Calculations on Rb3Ag3Sb2 in R-3m with PBEsol yield a Debye temperature ΘD from the average sound velocity of 136.5 K.

Calculations on tetragonal Ga2SiSe in #122 with PBEsol yield a Debye temperature ΘD from the average sound velocity of 323.6 K.

With PET-OMat-S (machine-learned potential), we obtain for orthorhombic In3AlSb3As in #25 a Debye temperature ΘD from the average sound velocity of 216.1 K.

Calculations on In2Al3As4Sb in R3m with PBEsol yield a Debye temperature ΘD from the average sound velocity of 289.4 K.

With PBEsol, we obtain for orthorhombic TaNbCN in #31 a Debye temperature ΘD from the average sound velocity of 580.7 K.

Calculations on tetragonal Ba2OPo in #129 with HSE06 yield a Debye temperature ΘD from the average sound velocity of 166.9 K.

With PBEsol, we obtain for tetragonal Ca2In2O5 in #121 a Debye temperature ΘD from the average sound velocity of 360.4 K.

With PBEsol, we obtain for Ba4CaTe5 in I4/mmm a Debye temperature ΘD from the average sound velocity of 184.3 K.

Calculations on monoclinic ScSbO4 in #13 with PBEsol yield a Debye temperature ΘD from the average sound velocity of 570.4 K.

With SevenNet-0 (machine-learned potential), we obtain for orthorhombic Ga3AlAsSb3 in #25 a Debye temperature ΘD from the average sound velocity of 209.8 K.

With PBEsol, we obtain for monoclinic LaHgHfBi3 in #11 a Debye temperature ΘD from the average sound velocity of 160.5 K.

With PBEsol, we obtain for monoclinic Ag5InF8 in #12 a Debye temperature ΘD from the average sound velocity of 139.5 K.

Calculations on monoclinic Sr2LaNbO6 in #12 with MACE-MPA-0 (machine-learned potential) yield a Debye temperature ΘD from the average sound velocity of 380.3 K.

With PBEsol, we obtain for cubic MgScPdNi in #216 a Debye temperature ΘD from the average sound velocity of 315.9 K.

Calculations on rhombohedral CdMn2TiO6 in #146 with PBEsol yield a Debye temperature ΘD from the average sound velocity of 492.7 K.

Calculations on monoclinic LaAlS2 in #11 with PET-MAD-S 1.6+D3(BJ) (machine-learned potential) yield a Debye temperature ΘD from the average sound velocity of 351.7 K.

Calculations on orthorhombic YScB4 in #51 (2:2 superlattice) with PBEsol yield a Debye temperature ΘD from the average sound velocity of 913.4 K.

Calculations on cubic MgZrPdZn in #216 with PBEsol yield a Debye temperature ΘD from the average sound velocity of 328.5 K.

With PBEsol, we obtain for SrInSiH in P3m1 a Debye temperature ΘD from the average sound velocity of 331.1 K.

Calculations on triclinic CsVTeSe2 in #2 with MACE-MPA-0 (machine-learned potential) yield a Debye temperature ΘD from the average sound velocity of 99.15 K.

Calculations on cristobalite-type PNO in #24 with PBEsol yield a Debye temperature ΘD from the average sound velocity of 622.4 K.

With PET-OMat-S (machine-learned potential), we obtain for Sc2TeSe in R3m a Debye temperature ΘD from the average sound velocity of 315.6 K.

Calculations on monoclinic KSbO2 in #15 with r2SCAN yield a Debye temperature ΘD from the average sound velocity of 261.3 K.

Calculations on monoclinic Sc4GeSe2P in #10 with PBEsol yield a Debye temperature ΘD from the average sound velocity of 429.9 K.